Simulation summary

Hf$_{0.5}$Zr$_{0.5}$O$_2$:Ba,Ta (3.12 and 6.25 cat%, respectively) in the monoclinic P21/c phase, 0 GPa, Zr$_{15}$Hf$_{14}$Ta$_2$BaO$_{64}$ quasirandom supercell, single configuration | r2SCAN (remark: not checked against measurements) | shortest lattice parameter of the pseudocubic cell 5.149 Å | intermediate pseudocubic lattice constant 5.220 Å | longest edge of the pseudocubic cell 5.314 Å
antipolar o-ZrO$_2$ (Pbca) with Ti substituted at 12.5% of the cation sites, on a (111) polar-phase template at 0% epitaxial strain, in its own energetically favored orientation, one Zr$_{28}$Ti$_4$O$_{64}$ quasirandom configuration | LDA (remark: not checked against measurements) | shortest lattice parameter of the pseudocubic cell 4.949 Å | intermediate pseudocubic lattice constant 4.997 Å | longest edge of the pseudocubic cell 5.181 Å
polar orthorhombic (Pca21) Hf0.5Zr0.5O2 with Ti on 12.5% of the cation sites, clamped to the polar phase's (001) plane at -2% biaxial strain, in its own lowest orientation, one quasi-random Hf14Zr14Ti4O64 cell | LDA (remark: not checked against measurements) | shortest lattice parameter of the pseudocubic cell 4.854 Å | intermediate pseudocubic lattice constant 5.068 Å | longest edge of the pseudocubic cell 5.189 Å
antipolar orthorhombic (Pbca) ZrO2 with N on 3.12% of the anion sites and Cl on 3.12% of the anion sites, supercell of Zr$_{32}$O$_{60}$N$_2$Cl$_2$, σ$_{ij}$ = 0 for all components | r²SCAN+rVV10 (remark: not checked against measurements) | shortest lattice parameter of the pseudocubic cell 5.071 Å | intermediate pseudocubic lattice constant 5.119 Å | longest edge of the pseudocubic cell 5.291 Å